Calculated properties

Compound & Symmetry & Method & Electron DOS effective mass [mₑ] & N$_{c}$ at 300 K [cm^-3] & Energy of the next conduction band above the lowest one [eV] & Hole eff. mass [mₑ] & Hole density-of-states effective mass [mₑ] & Effective density of states in the valence band at 300 K [cm^-3] \\
\hline
monoclinic C$_{16}$H$_{16}$N$_{2}$ & Cc & r2SCAN+rVV10 & 2.3 & 8.5e+19 & 0.04 & 7.4 & 11 & 9.6e+20 \\